DFT results

With CCSD(T)//PBE0-D3(BJ), we obtain for the gas-phase reaction CH3CH(CH3)NCHCHNH → CH3CHCH2 + NHCHCHNH (remark: not checked against measurements) a reaction enthalpy at 298 K of 92.0 kJ/mol.
Calculations on the gas-phase reaction SnH3(iBu) → SnH2 + isobutane with r2SCAN-D4//PBE0-D3(BJ) (remark: not checked against measurements) yield a reaction enthalpy at 298 K of 59.1 kJ/mol.
Calculations on the gas-phase reaction SiEt4 + HF → SiEt3F + C2H6 with ωB97M-V//PBE0-D3(BJ) yield a reaction enthalpy at 298 K of -151.5 kJ/mol, a Gibbs energy of reaction at 298 K and 1 bar of -158 kJ/mol, a Gibbs energy of reaction at 500 K and 1 bar of -163 kJ/mol and a Gibbs energy of reaction at 700 K and 1 bar of -168 kJ/mol.
Calculations on the gas-phase reaction Al(CH3CH(CH3)O)I2 → Al(CH3CH(CH3)O)I + I with rev-vdW-DF2//PBE0-D3(BJ) (remark: not checked against measurements) yield a reaction enthalpy at 298 K of 312.2 kJ/mol.
With r2SCAN-D4//PBE0-D3(BJ), we obtain for the gas-phase reaction Al(N(CH3)2)Br2 → AlBr2 + N(CH3)2 (remark: not checked against measurements) a reaction enthalpy at 298 K of 351.7 kJ/mol.
With CCSD(T)//ωB97X-D3(BJ), we obtain for the gas-phase abstraction GaF3 + H → GaF2 + HF a reaction enthalpy at 298 K of -45.4 kJ/mol.
Calculations on the gas-phase reaction Ba(OiPr)2 → BaH(OiPr) + Me2CO with ωB97M(2)//PBE0-D3(BJ) (remark: not checked against measurements) yield a reaction enthalpy at 298 K of 219.0 kJ/mol.
With CCSD(T)//PBE0-D3(BJ), we obtain for the gas-phase reaction HfCl3(OEt) → HfHCl3 + MeCHO (remark: not checked against measurements) a reaction enthalpy at 298 K of 277.5 kJ/mol.
With r2SCAN-D4//PBE0-D3(BJ), we obtain for the gas-phase reaction ZnMe(NHMe) → ZnHMe + HN=CH2 (remark: not checked against measurements) a reaction enthalpy at 298 K of 124.0 kJ/mol.
Calculations on the gas-phase reaction Rh(EtCp)(chd) + NH3 → Rh(NH2)(chd) + EtCpH (chd: 1,3-cyclohexadiene) with r2SCAN-D4//PBE0-D3(BJ) (remark: not checked against measurements) yield a reaction enthalpy at 298 K of 191.4 kJ/mol.
With PBE0-D3(BJ)//ωB97X-D3(BJ), we obtain for the gas-phase reaction HF + Si(OH)3(Si(OH)3) → SiH(OH)3 + SiF(OH)3 (second reactant: a molecular model of an oxygen vacancy, which is an Si-Si bond; surface modeled: silica) (remark: not checked against measurements) a reaction enthalpy at 298 K of -160.0 kJ/mol.
With ωB97M-V//PBE0-D3(BJ), we obtain for the gas-phase reaction Zr(NEt2)(OMe)3 → ZrH(OMe)3 + EtN=CHMe (remark: not checked against measurements) a reaction enthalpy at 298 K of 166.0 kJ/mol, a Gibbs energy of reaction at 298 K and 1 bar of 113 kJ/mol, a Gibbs energy of reaction at 500 K and 1 bar of 74 kJ/mol and a Gibbs energy of reaction at 700 K and 1 bar of 34 kJ/mol.